First-principles data

Calculations on tin molybdenum telluride (SnMoTe4) (#10) with rev-vdW-DF2 yield an average Te-site bond length (3 nearest neighbors) of 2.888 Å.